Task: estimate the DFT (PBEsol) result for Al4 Cu3 Ni1 [Pmmm] (remark: doubtful: the k-mesh, or the interpolation on it, may be too coarse).
Answer: density of states within about 0.2 eV of the Fermi energy 0.214 states/eV per atom

Q: What does DFT (PBEsol) give for C3 Hf2 N1 Zr2 [R$\bar{3}$m] (-1.2% (0001) biaxial strain)?
A: The density of states within about 0.2 eV of the Fermi energy is 0.175 states/eV per atom, the E$_{strained}$ − E$_{unstrained}$ is 6.441 meV atom⁻¹ and the average in-plane stress (tensile positive) is -6.920 GPa.

Q: What does r2SCAN meta-GGA give for AlCoPtNi [Pmmm]?
A: The density of states within about 0.2 eV of the Fermi energy is 0.473 states/eV per atom, the mean magnitude of the group velocity on the Fermi surface is 3.736 10⁵ m/s, the spin polarization around the Fermi energy is -52.24 % and the largest atomic spin magnetic moment is 1.823 μ_B.

Task: estimate the optB88-vdW result for Al2 C1 N1 Zr4 [P$\bar{3}$m1] (+1.2% (0001) biaxial strain).
Answer: density of states within about 0.2 eV of the Fermi energy 0.348 states/eV per atom

Q: What does TPSS give for H1 P1 Zn2 [P$\bar{6}$m2] (at 6 GPa)?
A: The density of states within about 0.2 eV of the Fermi energy is 0.042 states/eV per atom.

Task: estimate the DFT (PBEsol) result for Pt6PbSi2 [P-6].
Answer: density of states within about 0.2 eV of the Fermi energy 0.191 states/eV per atom

Q: What does PW91 give for As2 B1 In1 [R3m] (in the InBP$_{2}$ lattice)?
A: The density of states within about 0.2 eV of the Fermi energy is 0.112 states/eV per atom.

Q: What does DFT (PBEsol) give for Mn2 Pt1 Ru1 [P4/mmm] (at 2 GPa)?
A: The density of states within about 0.2 eV of the Fermi energy is 0.781 states/eV per atom, the spin polarization around the Fermi energy is 39.31 % and the largest atomic spin magnetic moment is 3.309 μ_B.

Q: What does DFT-LDA give for Hf1 N4 Zr3 [Pm$\bar{3}$m]?
A: The density of states within about 0.2 eV of the Fermi energy is 0.310 states/eV per atom, the isotropic shear modulus μ (Hill approximation) is 169.4 GPa, the aggregate Young's modulus Y (VRH) is 424.8 GPa, the C11 is 637.7 GPa, the C12 is 112.7 GPa and the C44 is 125.4 GPa.

Task: estimate the optB86b-vdW result for Ge.
Answer: density of states within about 0.2 eV of the Fermi energy 0.033 states/eV per atom, isotropic shear modulus μ (Hill approximation) 41.67 GPa, aggregate Young's modulus Y (VRH) 101.8 GPa, C11 102.1 GPa, C12 40.23 GPa and C44 50.87 GPa
In the lab, it shows a shear modulus of 54.8 GPa, a Young's modulus of 128 GPa, a C11 of 129 GPa (single crystal, 300 K), a C12 of 48.3 GPa (single crystal, 298 K) and a C44 of 68.3 GPa (diamond, 298 K, ultrasound).

Q: What does r2SCAN meta-GGA give for RuMoCN [P-6m2]?
A: The density of states within about 0.2 eV of the Fermi energy is 0.676 states/eV per atom.

Task: estimate the WC result for Au.
Answer: density of states within about 0.2 eV of the Fermi energy 0.284 states/eV per atom and mean magnitude of the group velocity on the Fermi surface 13.35 10⁵ m/s

Task: estimate the r2SCAN meta-GGA result for C1 Ta1 Ti1 [R3m].
Answer: density of states within about 0.2 eV of the Fermi energy 0.650 states/eV per atom and mean magnitude of the group velocity on the Fermi surface 3.763 10⁵ m/s

Task: estimate the AM05 result for PtLiSi [F-43m] (+3% biaxial strain in the (001) plane).
Answer: density of states within about 0.2 eV of the Fermi energy 0.442 states/eV per atom, mean magnitude of the group velocity on the Fermi surface 8.169 10⁵ m/s, E$_{strained}$ − E$_{unstrained}$ 8.953 meV atom⁻¹ and average in-plane stress (tensile positive) 3.150 GPa

Q: What does r2SCAN meta-GGA give for HfTa2C2Si [P-3m1] (at 10 GPa)?
A: The density of states within about 0.2 eV of the Fermi energy is 0.526 states/eV per atom.

Q: What does PW91 give for Ag1 Ti2 [I4/mmm]?
A: The density of states within about 0.2 eV of the Fermi energy is 0.730 states/eV per atom and the mean magnitude of the group velocity on the Fermi surface is 3.315 10⁵ m/s.